{"formula": "monoclinic ZnCaTeO5", "sg": "C2/c", "xc": "HSE06", "mean atomic volume [Å³/atom]": 13.1}
{"formula": "monoclinic Pd7Ag", "sg": "C2/m", "xc": "EAM (force field)", "mean atomic volume [Å³/atom]": 15.0}
{"formula": "monoclinic ordered Si0.75Ge0.25S", "sg": "Cm", "xc": "r2SCAN+D3(BJ)", "mean atomic volume [Å³/atom]": 22.5}
{"formula": "monoclinic PbGeSn4S4TeSe", "sg": "Cm", "xc": "r2SCAN", "mean atomic volume [Å³/atom]": 28.5}